When Mg3Si2Te6 in P-31c is calculated with r²SCAN, the density is 4.61 g/cm³, the energy above competing phases is 13 meV/atom and the cohesive energy is 3.18 eV/atom.